Simulation summary

orthorhombic PbSeS (Ima2)
functional: BEEF-vdW
highest zone-centre vibration of the computed cell: 364.1 cm⁻¹

orthorhombic Cd2BaGe2 (Fmmm)
functional: PET-OMat-S (machine-learned potential)
highest zone-centre vibration of the computed cell: 198.0 cm⁻¹